Simulation summary

a-InGaZnO₄ at a low density of 5.53 g/cm³, O atom (bonded to 2 In and 1 Ga; 2.87 Å from the defect) at an O vacancy holding one H (charge -1; as H on metal; the missing O was bonded to 1 In and 2 Ga; nearest metals Ga at 1.6 Å, In at 2.1 Å, Ga at 2.5 Å, Zn at 3.4 Å and In at 3.5 Å)
functional: HSE06 on r2SCAN geometries
remark: such values missed their lab check; a learned potential made the glass; metals trap two of the electrons, and in HSE06 such forms are almost never as stable as charge +1; includes a lasting rearrangement of the glass
¹⁷O NMR quadrupolar coupling parameter C_Q: 5.22 MHz